Simulation summary

BSe (boron monoselenide) (R3̄m), (0001) plane strained biaxially by +0.8% by rev-vdW-DF2 → lowest optical phonon at the zone centre (negative if imaginary) 126.1 cm⁻¹, mean lattice thermal conductivity at 300 K 65.33 W/(m K), lattice thermal conductivity across the c axis at 300 K 96.35 W/(m K), lattice thermal conductivity along the c axis at 300 K 3.308 W/(m K), mean lattice thermal conductivity at 300 K with a single isotope of each element 133.5 W/(m K)
Ta3Nb5Pt2 (Amm2), +3.6% shear strain between [010] and [100] by GGA-PBEsol → lowest optical phonon at the zone centre (negative if imaginary) 46.87 cm⁻¹
ordered Mg₀.₅Zn₀.₅Se (R3̄m) by r2SCAN meta-GGA → lowest optical phonon at the zone centre (negative if imaginary) 62.06 cm⁻¹
ordered In₀.₂₅Al₀.₇₅N (Amm2), (001) plane strained biaxially by +3% by r2SCAN meta-GGA → lowest optical phonon at the zone centre (negative if imaginary) 146.7 cm⁻¹, mean lattice thermal conductivity at 300 K 71.72 W/(m K), mean lattice thermal conductivity at 300 K with a single isotope of each element 72.11 W/(m K)
Al1 C1 Nb2 (R3̄m) by HSE06 hybrid DFT → lowest optical phonon at the zone centre (negative if imaginary) 169.2 cm⁻¹
Ga2 Mg1 N4 Sn1 (I4̄2m) by r2SCAN meta-GGA → lowest optical phonon at the zone centre (negative if imaginary) 176.8 cm⁻¹, mean electronic relative permittivity 5.732, long-wavelength refractive index (mean over directions) 2.394
α-copper indium diselenide, -1.6% [110] uniaxial strain by r2SCAN meta-GGA → lowest optical phonon at the zone centre (negative if imaginary) 57.51 cm⁻¹, mean lattice thermal conductivity at 300 K 7.580 W/(m K), lattice thermal conductivity across the c axis at 300 K 7.501 W/(m K), lattice thermal conductivity along the c axis at 300 K 7.737 W/(m K), mean lattice thermal conductivity at 300 K with a single isotope of each element 7.624 W/(m K) [experimental value: unstrained CuInSe2 (I-42d): thermal conductivity 0.086 W/(cm K), or 8.6 W/(m K) (273 K), thermal conductivity 3.7 W/(m K) (298 K)]
Al1 La1 Li2 O4 (I4̄2m) by GAM → lowest optical phonon at the zone centre (negative if imaginary) 140.0 cm⁻¹, mean electronic relative permittivity 3.720, long-wavelength refractive index (mean over directions) 1.929, birefringence (extraordinary less ordinary index) 0.022